neptunium diarsenide (space group P4/nmm, #129), neutral interstitial arsenic (Asᵢ), 24-atom supercell, Np-rich conditions / LDA (remark: doubtful: it includes the strain energy of another functional's geometry) / E_form: 2.79 eV
Ta₂NbAsP₂ (space group Amm2, #38) / PBEsol / mean density of states in a window of roughly ±0.2 eV centred on E_F: 0.172 states/eV per atom / polycrystalline shear modulus in the Voigt-Reuss-Hill approximation: 125.2 GPa / E_Hill: 311.0 GPa / polycrystalline Poisson's ratio ν (Hill average): 0.241 / aggregate compressional wave velocity V_P: 5.997 km s⁻¹ / S-wave velocity of the polycrystalline material: 3.501 km s⁻¹
La₃P₂S (space group P3̄m1, #164), (112̄0)-oriented surface, film thickness 4.2 Å / MACE-MPA-0 (machine-learned potential) / surface energy σ: 0.96 J m⁻²
KRb₂TiCl₆ (space group R3̄, #148) / r2SCAN+D3(BJ)-ATM / net magnetization: 0.10 Bohr magnetons per atom